First-principles data

With transition-state theory on rev-vdW-DF2//r2SCAN+rVV10 (no better than guessing on published processes), we obtain for the initial uptake of (2,4-dimethylpentadienyl)(ethylcyclopentadienyl)ruthenium after the inhibitor acetylacetone (enol) (100 Pa; a full layer wherever it stays) on clean Ru(0001) vs. SiOCH modelled as methylated a-SiO₂ with 2.8 Si-CH₃/nm² and 1.4 OH/nm² (precursor supplied at 10 Pa) (remark: this method missed its lab check on sticking probabilities; first steps on ideal surfaces, not a film's selectivity; one patch of a glass that a learned potential made; the slab may have a lower form; this approach missed its lab check on selectivity; uptake on Ru(0001) may be too high; uptake on SiOCH may be too low) a log10 of the uptake rate on Ru(0001) over that on SiOCH (250 °C) of -0.6 and a log10 of the uptake rate on Ru(0001) over that on SiOCH (350 °C) of -0.6.